r²SCAN+rVV10 predicts that HgAu2Se2 (P2_1/m, No. 11) has a density of 9.57 g/cm³ and a crystal binding energy relative to isolated atoms of 2.86 eV atom⁻¹.
DFT-r2SCAN gives Y6Se11 (Pm, No. 6) a density of 5.75 g/cm³, a formation energy ΔEcp relative to the most competing phases of 33 meV/atom and a crystal binding energy relative to isolated atoms of 5.00 eV atom⁻¹.
DFT-r2SCAN gives Ba2MnIF5 (Immm, No. 71) a density of 5.07 g/cm³ and a crystal binding energy relative to isolated atoms of 4.85 eV atom⁻¹.
DFT-r2SCAN gives CsSrI3 (Cmcm, No. 63) a density of 4.11 g/cm³, a formation energy ΔEcp relative to the most competing phases of -18 meV/atom and a crystal binding energy relative to isolated atoms of 3.17 eV atom⁻¹. As measured, CsSrI3 (Cmcm) has a density of 4.25 g/cm³ (single crystal, Eu-doped).